precursor complex for the gas-phase reaction between HfI₄ and SiH₃OSiOSiH₃ giving Hf(SiI(OSiH₃)₂)I3, singlet; second reactant: a molecular model of a twofold Si, which is a silylene; surface modeled: silica; ωB97X-D3(BJ); interatomic distance R(Hf-I) for the bond cleaved during the reaction: 2.80 Å; Hf-I Mayer bond order (bond broken by the reaction): 0.80; r(Hf–Si) for the bond made in the reaction: 2.67 Å; Mayer bond order (MBO) of the Hf–Si bond created during the reaction: 0.74; r(Si–I) for the bond made in the reaction: 2.78 Å; Mayer bond order (MBO) of the Si–I bond created during the reaction: 0.48